DFT results

CSe2 (carbon diselenide) in P42/mnm (P41212 starting geometry) was studied in PBEsol+D3 (remark: doubtful: it includes the strain energy of another functional's geometry), where its E − E(P42/mnm) equals -2.95 meV atom⁻¹. Mg3CdPbO6 in R3m (at the lattice parameters of Mg3CdSnO6) was studied in MS-B86bl, where its N(E) within ~0.4 eV of EF equals 0.389 states/eV per atom. Within PET-OMat-S (machine-learned potential), LaPtGe2Si in I4mm is found to have an incompressibility of 103 GPa. Li2CdSiTe4 in I-42m was studied in HSE06 (remark: doubtful), where its CBM effective mass equals 0.18 m₀.